{"formula": "Li4Mn3Sb(PO4)4", "sg": "P1", "xc": "r2SCAN+U", "mean Bader atomic volume of lithium [Å^3]": 3.1, "mean Bader atomic volume of manganese [Å^3]": 11.2, "mean Bader atomic volume of antimony [Å^3]": 23.5, "mean Bader atomic volume of phosphorus [Å^3]": 2.8, "mean Bader atomic volume of oxygen [Å^3]": 15.1}
{"formula": "CuAu₄Zn₂Ge", "sg": "R3̄m", "xc": "r²SCAN", "mean Bader atomic volume of copper [Å^3]": 11.3, "mean Bader atomic volume of gold [Å^3]": 19.8, "mean Bader atomic volume of zinc [Å^3]": 11.4, "mean Bader atomic volume of germanium [Å^3]": 15.3}